Computed values

monoclinic Ba8Te3SeH8 [No. 12] by DFT-HSE06 => calculated smallest direct gap 2.494 eV
monoclinic Bi2Si2O7 [No. 12] by GW (G0W0 from HSE06) => calculated smallest direct gap 4.237 eV
cubic Zn3BeSe4 [No. 215], uniaxial [001] strain of -3% by MS-B86bl => calculated smallest direct gap 2.143 eV
monoclinic C6H4INO [No. 4] by PBEsol+D3(BJ) => calculated smallest direct gap 0.484 eV
monoclinic TiCaGe2O7 [No. 5], -0.5% equibiaxial strain in (001) by DFT-r2SCAN => calculated smallest direct gap 3.670 eV
tetragonal TlLi2ICl2 [No. 121] by DD-PBE0 => calculated smallest direct gap 4.995 eV
tetragonal ordered Sr0.5Ca0.5ZnCl4 [No. 82] by DFT-HSE06 => calculated smallest direct gap 5.963 eV, median energy of the optical transitions 10.85 eV
orthorhombic CdPb3Se4 [No. 38], external pressure of 3 GPa by rev-vdW-DF2 => calculated smallest direct gap 0.628 eV
monoclinic Pd2Ba2TeSeO12 [No. 5] by r2SCAN+rVV10 => calculated smallest direct gap 1.968 eV
monoclinic ordered Mg0.2Cd0.4Zn0.4O [No. 8] by HISS => calculated smallest direct gap 2.801 eV, hole mass (harmonic mean over directions) 0.860 m_e
monoclinic ordered ScTa0.5Nb0.5N2O [No. 6] by DFT-r2SCAN => calculated smallest direct gap 2.690 eV
monoclinic HgPbBaO2Cl2 [No. 8] by DD-r2SCANH => calculated smallest direct gap 5.181 eV
orthorhombic HgAg2SiS4 [No. 31] by DFT (LDA) => calculated smallest direct gap 0.417 eV
orthorhombic TaGaPb4O8 [No. 65] by DFT-PBEsol => calculated smallest direct gap 1.705 eV
TiRuRhAl [F-43m], +2.4% biaxial strain in the (110) plane, other dimensions held by DFT-HSE06 (remark: doubtful) => calculated smallest direct gap 0.343 eV
cubic ordered RbMg0.5Cd0.5F3 [No. 225], (001)-plane biaxial strain: +2%, cell clamped out of plane by DFT-HSE06 => calculated smallest direct gap 7.053 eV, energy relative to the unstrained cell 4.678 meV/atom, mean in-plane stress, positive in tension 2.796 GPa